{"formula": "Sc2ZrAl5 (100) surface", "sg": "No. 139", "case": "4.1 Å thick film", "xc": "r2SCAN+D3(BJ)-ATM+SOC", "work function φ [eV]": 3.8}
{"formula": "FeCo2Ga (110) surface", "sg": "No. 225", "case": "6.0 Å thick film", "xc": "GGA-PBEsol", "work function φ [eV]": 4.9}
{"formula": "BaAgCuSb2 (100) surface", "sg": "No. 129", "case": "4.7 Å thick film", "xc": "HSE", "work function φ [eV]": 3.7}
{"formula": "Hf6ZrTi2", "sg": "P6/mmm", "case": "(11-20) surface, 9.7 Å film", "xc": "HSEsol", "work function φ [eV]": 4.4}